Calculated properties

At the r2SCAN level, Zr2Ru5GaSi2 (P4/mbm) shows an unscreened Drude plasma energy of 2.47 eV, a minimum unscreened plasma energy over polarizations of 1.55 eV, a first (lowest) plasmon energy of 20.76 eV, a solar absorptance of an opaque sample of 49 %, a visible light transmittance of a 10 nm film of 20 % and a width of the hyperbolic frequency range of 0.00 eV.

According to r2SCAN, manganese palladium boride (Mn2Pd6B) (P4/mmm, #123) has an interband part of Im ε(ω) at a photon energy of 0.5 eV of 45, an interband part of Im ε(ω) at a photon energy of 0.75 eV of 34, an interband part of Im ε(ω) at a photon energy of 1 eV of 28, an interband part of Im ε(ω) at a photon energy of 1.25 eV of 30, an interband part of Im ε(ω) at a photon energy of 1.5 eV of 40 and an interband part of Im ε(ω) at a photon energy of 2 eV of 28.

At the r2SCAN level, the Y-Mg-Al compound Y4MgAl3 (P4/mmm, #123) shows an elastic stiffness C11 of 136 GPa, an elastic stiffness C12 of -1.9 GPa, an elastic stiffness C13 of 49.6 GPa, an elastic stiffness C33 of 83.6 GPa, an elastic stiffness C44 of 69.4 GPa and an elastic stiffness C66 of 17.8 GPa.

According to r2SCAN, ThCu2In (P63/mmc) has an absorption cross section per unit volume of a small sphere in water from 400 to 700 nm of 18 μm²/μm³ and an absorption cross section per unit volume of a small sphere in water from 700 to 1350 nm of 3.9 μm²/μm³.